Calculated properties

Pt diffusion along the Σ3 (111)[1-10] symmetric tilt grain boundary in fcc Cu was studied in RPBE (remark: the same calculation in r2SCAN missed its lab check), where its relative energy of substitutional Pt, referenced to the most stable Pt state there equals 0.00 eV and its E(Pt_Cu + V_Cu pair) − E(most stable Pt state there) equals 0.99 eV.